B3LYP-D4/C-PCM with no outer waters predicts that [Mn(H3SiO4)(OH)(H2O)4]⁰(aq) (octahedral, sextet, ligand bound by 1 O, protonated at O ×3; ligand, in any protonation state: silicate) has a Mn–O bond distance to the ligand of 2.095 Å, a Mn–OH distance of 2.087 Å, a shortest Mn–O(water) distance of 2.287 Å and a maximum Mn–O distance to coordinated water of 2.330 Å.